GaAl2As3 (P3m1), ε = +1.6% along [1-100], all other strain components zero by GW (G0W0@PBE) → calculated energy band gap 1.8 eV
antifluorite Na2Se by PBEsol → electron effective mass m* 0.23 mₑ
3R-WS2 by LDA → bulk modulus B0 73 GPa [measured: WS2 (P63/mmc): bulk modulus 61 GPa]
ordered Ge0.5Si0.5O2 (Cmmm), -1% equibiaxial strain in (100) by PBEsol → average volume per atom 8 Å³ per atom
Zr3GeO8 (Amm2) by PBEsol → electron effective mass m* 0.75 mₑ
PtNi2 (I4/mmm) by rev-vdW-DF2 → density of electronic states g(E) within roughly 0.2 eV on either side of the Fermi level 1.592 states/eV per atom, spin polarisation near the Fermi level -65.35 %, max. atomic spin moment ms 0.668 Bohr magnetons
In2NAs (Cm) by r2SCAN → ΔHf -0.1 eV atom⁻¹
WSbCl (P-6m2) by PBEsol → density of electronic states g(E) within roughly 0.2 eV on either side of the Fermi level 0.777 states/eV per atom
TiIrO4 (P21/c), -0.5% uniaxial strain along [001] by PBEsol → longest O–X distance (X = first-shell neighbor) 2.015 angstrom, mean transverse strain ε_trans 0.199 %
Mo3Pt (Pm-3m) by PBEsol → ν_VRH 0.301, aggregate compressional wave velocity VP 5.935 km/s, S-wave velocity of the polycrystalline material 3.166 km/s, Debye temperature from elastic constants 425.8 K
ordered In0.4Ga0.6As (I-4m2) by MACE-MPA-0 (machine-learned potential) → average volume per atom 26 Å³ per atom
BaHfNi4Al6 (P6/mmm) by SevenNet-0 (machine-learned potential) → average volume per atom 16 Å³ per atom
ordered Hf0.5Zr0.5Se2, two-dimensional (2D) nanosheet, uniaxially strained by -3% along a shortest lattice vector by HSE06 → calculated smallest direct gap 0.762 eV
β-GaSe, biaxially strained by +1.6% in the (0001) plane, cell otherwise fixed by vdW-DF-cx → softest optical mode frequency at q = 0 (negative if unstable) 11.08 1/cm
ordered Sn0.375Si0.625 (R3m) by MACE-MPA-0 (machine-learned potential) (remark: without LO-TO splitting) → highest-frequency Γ mode without LO–TO splitting 408 1/cm
L12 PdAu3 (Pm-3m) by SevenNet-l3i5 (machine-learned potential) → average volume per atom 17 Å³ per atom